DFT results

1. cubic InP (F4̄3m, no. 216), Mg(In) defect, charge state -1: HSE06 nearest-neighbor Mg–P distance (4 P atoms) 2.53 Å, Mg–P bond-stretching force constant (4 nearest P neighbours) 4.2 eV/Å²